- MoWS4 in P-6m2, neutral S-on-Mo antisite, 24-atom cell, from the pure elements: PBE+D3(BJ) defect formation enthalpy ΔH_f 5.90 eV
- B1 KCl (001), thickness t = 12.5 Å: WC (remark: doubtful: it includes the strain energy of another functional's geometry) surface energy per unit area 0.11 J/m² [experiment: surface energy 0.11 J/m² (single crystal, (001) face, 298 K, in air, cleavage)]
- diamond cubic Si in Fd-3m: DFT-HSE06 calculated band-gap energy 1.16 eV [experiment: band gap 1.12 eV (adamantine, 300 K)]
- beta-Co (110), thickness t = 7.4 Å: DFT-PBEsol average nearest-neighbor distance ⟨d_NN⟩ 2.343 Å, z_max − z_min of the slab's atomic positions 5.878 Å, minimum atomic pair distance r_min 2.332 Å
- TiAl4, (100) film, about 11 Å thick ({210} on the underlying cubic axes): AM05 WF 4.20 eV
- CrMnSe2 in P-3m1: DFT-PBE (remark: not the ground state) min. optical phonon freq. at Γ (imag. as negative) 137.8 cm-1
- hcp La (10-10), thickness t = 12.7 Å: DFT-r2SCAN N(E) within ~0.2 eV of E_F 1.734 states/eV per atom
- HfTiN2 (001) in Pmmn, thickness t = 10.5 Å: r2SCAN+D3(BJ)-ATM surface energy per unit area 2.78 J/m²
- Ag2S (010) in Cmcm, thickness t = 3.5 Å: DFT-PBEsol surface energy per unit area 0.19 J/m²
- dolomite-type BaB2TiO6 in R-3, Sb substituting for Ti, 1 in 4: AM05 (remark: doubtful: it includes the strain energy of another functional's geometry) energy of substitution 6.21 eV
- Ti3CN2 in Cmmm, (010) surface, 19.1 Å film: DFT-r2SCAN surface energy per unit area 1.66 J/m²
- Mg4SnGeSi2N8 in P1: PET-MAD-S 1.6 (machine-learned potential) average volume per atom 11.7 A^3/atom
- Pt2Pd4GeSi2 in Amm2, (110) surface, 6.9 Å film: DFT-PBE calculated band-gap energy 0.00 eV
- PtAs2 in P-3m1, neutral vacant platinum site (VPt), simulation box of 27 atoms: r2SCAN+rVV10 N(E) within ~0.4 eV of E_F 0.352 states/eV per atom
- Co4C in Pm-3m: PET-OMat-S (machine-learned potential) formation energy from the elements 0.19 eV per atom
- Cr5Te8 in C2/m, titanium replacing chromium (TiCr) (7-fold site), substituted fraction x = 1/10: DFT (LDA) N(E) within ~0.4 eV of E_F 0.536 states/eV per atom, spin polarisation in the vicinity of the Fermi level 14.78 %, net magnetic moment of the simulation cell (spin only) 14.08 μ_B, largest atomic spin magnetic moment 2.614 μ_B
- gamma-TiAl in P4/mmm, silicon replacing aluminum (SiAl), substituted fraction x = 1/16: DFT (LDA) (remark: doubtful: it includes the strain energy of another functional's geometry) energy of substitution -0.59 eV
- BiTe in P-3m1, neutral interstitial carbon atom (C_i), Bi-rich case, periodic cell with 36 atoms: revPBE+D3(BJ) (remark: doubtful: it includes the strain energy of another functional's geometry) defect formation enthalpy ΔH_f 4.56 eV
- WMoS2Te2 in Cm: rVV10 average volume per atom 23.0 A^3/atom
- Mo2SSe3 in P3m1, niobium replacing molybdenum (NbMo) (next to 6 Se), 25% Nb substitution: PBE+D3(BJ) (remark: doubtful) net magnetic moment of the simulation cell (spin only) 0.301 μ_B, largest atomic spin magnetic moment 0.161 μ_B
- cubic Ti2C, neutral interstitial oxygen atom (O_i), simulation box of 24 atoms: revTPSS N(E) within ~0.4 eV of E_F 0.502 states/eV per atom
- AgAl in P-6m2, (11-20) surface, 7.3 Å film: DFT-PBE WF 4.16 eV
- PdAuSn8 (010) in C222, thickness t = 17.6 Å: DFT-PBEsol WF 3.97 eV
- MnVO4 (100) in Pmn2_1, thickness t = 8.6 Å: DFT-PBE (remark: doubtful) largest atomic spin magnetic moment 3.031 μ_B